DFT results

1. gas-phase reaction Mo(C2Me2)(CO)5 → Mo(CO)5 + butyne, C2Me2: 2-butyne, butyne: 2-butyne: a collision-limit estimate on r²SCAN-D4//PBE0-D3(BJ) (remark: not checked against measurements) log10 of the upper-bound first-order rate constant (s⁻¹) in the high-pressure limit at 200 °C 6.3, log10 of the upper-bound first-order rate constant (s⁻¹) in the high-pressure limit at 300 °C 8.4, log10 of the upper-bound first-order rate constant (s⁻¹) in the high-pressure limit at 400 °C 9.8
2. Hf$_{0.5}$Zr$_{0.5}$O$_2$ (polar orthorhombic, Pca2_1) co-doped with La on 3.12% and Ga on 3.12% of cation sites, with charge-compensating vacancies on 1.56% of the O sublattice, stress-free, one quasi-random Hf15Zr15LaGaO63 cell, uniform polarization reversal with oxygen crossing the cation planes, through Pbcm: DFT-LDA (remark: not checked against measurements) switching barrier E$_b$ 137.1 meV per formula unit, ΔE between final and initial polarization states, E$_{final}$ − E$_{initial}$, with dopants kept on their original sites 1.4 meV per formula unit, c-axis spontaneous polarization, half the polarization change on switching 66.7 μC/cm2
3. Ru(0001) with a terrace F density of 4.0 per nm², etch step *RuO3 + *F → RuO3F(g) (the Ru is an adatom, and takes F from the terrace), 1.01 nm² cell: RPBE//r²SCAN+rVV10 (remark: not checked against measurements; a higher saddle may lie on the way; a lower path may exist; other bonds change too; the open-shell product is less sure; the path was followed in a higher electronic state) overall barrier including desorption (largest rise from any state to a later one) 3.67 eV
4. atomic chlorine on Pd(100), 1.6 Cl atoms/nm², most stable site: rev-vdW-DF2 (remark: this method missed its lab check on pure metals) adsorption energy (Cl taken from gaseous HCl minus ½ H2, negative if exothermic) -1.30 eV
5. monoclinic hafnium oxide (P2$_1$/c), Mn$_\text{Hf}$ center, charge +2, spin 5/2, about C1 symmetry, nucleus: Mn with 6 O at 1.83 to 2.05 Å, part of the defect and with the most spin: PBEsol on HSE06 geometries (remark: transition-metal guests' couplings missed their lab check; the orbital term is left out, and may be large) ⁵⁵Mn Fermi contact parameter -73.2 MHz, dipolar part T of the ⁵⁵Mn hyperfine interaction (A∥ = a$_{iso}$ + 2T) 3.77 MHz
6. TiN(100) (clean surface), reaction HBpin → C6H12BO2* + H* (by C-H scission, on the surface's metal atoms; HBpin = pinacolborane), 1.16 nm² cell: rev-vdW-DF2//r²SCAN+rVV10 (remark: not checked against measurements) reaction energy from the separated reactants to the adsorbed products, with the surface annealed 0.17 eV
7. reaction cyclo[CH(SiCl)CHCHCHCH]* → cyclo[CH(Si)CHCHCHCH]* + Cl* on Si-terminated ZrSi2(021) (axes c < a < b): rev-vdW-DF2 Cl-Si bond length in the transition state (breaking bond) 2.70 angstrom, absolute value of the transition-state imaginary frequency, frozen slab 113 cm^-1, net QTAIM charge on the adsorbate in the transition state -0.65 e, ZPE correction to the forward barrier -0.01 eV
8. the gas-phase dissociation HNO3 → NO2 + OH, parent molecule: nitric acid: PBE0-D3(BJ)//ωB97X-D3(BJ) (remark: not checked against measurements) 0 K bond dissociation energy 2.07 eV
9. amorphous mixed oxide of indium, gallium and zinc in the atomic proportions 10:1:1, O atom (bonded to 4 In; 3.04 Å from the defect) at an O vacancy (charge 0; the missing O was bonded to 3 In; nearest metals In at 1.8 Å, In at 2.3 Å, In at 2.3 Å, In at 3.1 Å and In at 3.6 Å): HSE06 on r²SCAN geometries (remark: such values missed their lab check; a learned potential made the glass; it may ionize in a larger cell) ¹⁷O quadrupolar coupling constant C_Q 3.68 MHz
10. tetragonal (P4mm) BaTiO$_3$(001) sandwiched between SrO-terminated SrIrO$_3$(001) electrodes under short-circuit conditions, 17 cation planes thick, ending in TiO2, cubic perovskite SrIrO3 strained to fit the film, abrupt single-domain model: LDA on r²SCAN+rVV10 geometries (remark: the same calculation in HSE06 missed its lab check; a band edge may be pinned at the Fermi level) electron Schottky barrier height with polarization pointing away from the interface 0.73 eV, electron Schottky barrier height with polarization pointing toward the interface 0.16 eV, φ$_{Bp}$ at the interface where P points from the electrode into the film 1.04 eV, hole barrier Φ$_h$ at the interface with positive bound polarization charge 1.60 eV
11. the gas-phase reaction cyclo[C(CH2CH3)CH2CH2CH2CH] → cyclo[C(CH2CH3)CHCH2CHCH] + H2: transition-state theory on r²SCAN-D4//PBE0-D3(BJ) with Lindemann falloff (remark: the same calculation in ωB97M-V missed its lab check on main-group rates) log10 k (s⁻¹) at 300 °C in 100 Pa N$_2$ -7.5
12. the gas-phase dissociation CCl2 → CCl + Cl: ωB97M-V//ωB97X-D3(BJ) (remark: not checked against measurements) 0 K bond dissociation energy 3.36 eV